Simulation summary

Formula; Space group; Functional; Theoretical density [g/cc]; Decomposition energy ΔEd (compound minus competing phases) [meV atom⁻¹]; Energy of cohesion [eV per atom]; Electronic density of states at the Fermi level N(EF) [per eV per atom]
Ca1 N3 Ti2; P-3m1; DFT-r2SCAN; 4.57; 21; 6.02; 0.20